Simulation summary

gaseous Si(NH3)⁻, quartet, in loosely held pieces, anion of: amminesilicon; ωB97M-V//ωB97X-D3(BJ) (remark: the doublet is spin-contaminated, so the true gap may differ much); electronic energy of the doublet relative to the quartet: 0.55 eV
gaseous W(NtBu)⁺, quartet, cation of: (tert-butylimido)tungsten; PBE0-D3(BJ)//ωB97X-D3(BJ) (remark: the doublet is spin-contaminated, so the true gap may differ much); electronic energy of the doublet relative to the quartet: 0.62 eV
gaseous Ni(OH)(Me-amd)⁺, quartet, cation of: (N,N'-dimethylacetamidinato)(hydroxo)nickel; B2GP-PLYP-D3(BJ)//ωB97X-D3(BJ) (remark: the doublet is spin-contaminated, so the true gap may differ much; a ground state's spin is unsure); electronic energy of the doublet relative to the quartet: 0.06 eV
gaseous W(NH2)3, name: triamidotungsten; B2GP-PLYP-D3(BJ)//ωB97X-D3(BJ); electronic energy of the doublet relative to the quartet: 0.18 eV
gaseous Ru(OAc), name: (acetato)ruthenium; ωB97M-V//ωB97X-D3(BJ); electronic energy of the doublet relative to the quartet: 0.32 eV
gaseous PtF2⁺, quartet, cation of: platinum difluoride; ωB97M-V//ωB97X-D3(BJ) (remark: the doublet is spin-contaminated, so the true gap may differ much); electronic energy of the doublet relative to the quartet: 0.36 eV
gaseous Rh(iPr-amd)⁻, quartet, anion of: (N,N'-diisopropylacetamidinato)rhodium; B2GP-PLYP-D3(BJ)//ωB97X-D3(BJ) (remark: the doublet is spin-contaminated, so the true gap may differ much; a ground state's spin is unsure); electronic energy of the doublet relative to the quartet: 0.12 eV
gaseous MoCpCl⁺, quartet, cation of: chloro(cyclopentadienyl)molybdenum; r2SCAN-D4//ωB97X-D3(BJ) (remark: the doublet is spin-contaminated, so the true gap may differ much); electronic energy of the doublet relative to the quartet: 0.52 eV
gaseous RhI3⁻, quartet, anion of: rhodium triiodide; PBE0-D3(BJ)//ωB97X-D3(BJ) (remark: a ground state's spin is unsure); electronic energy of the doublet relative to the quartet: 0.13 eV
gaseous IrF6, name: iridium hexafluoride; PBE0-D3(BJ)//ωB97X-D3(BJ) (remark: the doublet is spin-contaminated, so the true gap may differ much); electronic energy of the doublet relative to the quartet: 0.51 eV
gaseous RuOF2⁺, quartet, cation of: difluorooxoruthenium; r2SCAN-D4//ωB97X-D3(BJ) (remark: a ground state's spin is unsure); electronic energy of the doublet relative to the quartet: 0.14 eV
gaseous NbF2Cl⁻, quartet, anion of: chlorodifluoroniobium; r2SCAN-D4//ωB97X-D3(BJ) (remark: a ground state's spin is unsure); electronic energy of the doublet relative to the quartet: 0.17 eV
gaseous Co(acac)⁻, quartet, anion of: (acetylacetonato)cobalt; B2GP-PLYP-D3(BJ)//ωB97X-D3(BJ) (remark: the doublet is spin-contaminated, so the true gap may differ much); electronic energy of the doublet relative to the quartet: 0.61 eV
gaseous PdOCl, name: chlorooxopalladium; r2SCAN-D4//ωB97X-D3(BJ) (remark: the doublet is spin-contaminated, so the true gap may differ much); electronic energy of the doublet relative to the quartet: 0.22 eV
gaseous Mo(EtCp)(NO)⁻, quartet, anion of: (ethylcyclopentadienyl)(nitrosyl)molybdenum; B2GP-PLYP-D3(BJ)//ωB97X-D3(BJ) (remark: the doublet is spin-contaminated, so the true gap may differ much; spin-contaminated); electronic energy of the doublet relative to the quartet: 0.27 eV
gaseous RuCl3(OH)⁻, quartet, anion of: trichloro(hydroxo)ruthenium; ωB97M-V//ωB97X-D3(BJ); electronic energy of the doublet relative to the quartet: 0.41 eV